First-principles data

Task: estimate the r2SCAN+rVV10 result for the reaction H(g) + Cl* → HCl(g) (abstraction by a radical) at a surface Si atom that is rebonded to a step on Cl-passivated Si(001)-(2×1) with rebonded SB step edges (4.73 nm² supercell).
Answer: TS distance between the H and Cl atoms that become bonded 1.68 Å, TS bond length of the Si–Cl bond that is cleaved 2.21 Å and lower bound on the imaginary frequency of the transition state 667 cm^-1

Q: What does r2SCAN+rVV10 give for the reaction O-Si(SiCl3)Cl2* + H → O-Si(SiCl3)Cl* + HCl (ligand's removal by a hydrogen atom; following O-H* + Si2Cl6 → O-Si(SiCl3)Cl2* + HCl; the grafted Si is bonded to one O of the surface; SiCl3 = trichlorosilyl) on low-cristobalite SiO<sub>2</sub>(101) with 4.9 single silanol groups per square nanometre (1.63 nm² supercell)?
A: The TS distance between the H and Cl atoms that become bonded is 1.52 Å, the TS bond length of the Si–Cl bond that is cleaved is 2.33 Å and the lower bound on the imaginary frequency of the transition state is 392 cm^-1.

Q: What does r2SCAN+rVV10 give for the reaction Cl* + BuSH → SBu* + HCl (BuSH = butanethiol) on chlorinated monoclinic HfO2(-111), with 2.3 terminal Cl and 6.9 bridging Cl per nm² (1.31 nm² cell) (remark: includes the strain of a crowded layer)?
A: The H–Cl separation at the saddle point for the bond that forms is 1.71 Å, the S–Hf separation at the saddle point for the bond that forms is 2.82 Å, the d<sub>TS</sub>(H–S) of the bond cleaved in the reaction is 1.46 Å, the d<sub>TS</sub>(Cl–Hf) of the bond cleaved in the reaction is 3.65 Å, the lower bound on the imaginary frequency of the transition state is 87 cm^-1 and the ΔZPE‡ relative to the separated reactants is 0.00 eV.